* zinc-blende GaAs (F-43m), interstitial Pt, neutral: r2SCAN (remark: rough, as an atom is too loosely held to be harmonic) Pt–Ga stretching force constant for the 3 nearest Ga neighbors 4.8 eV/Å², Pt–As stretching force constant for the 3 nearest As neighbors 4.4 eV/Å²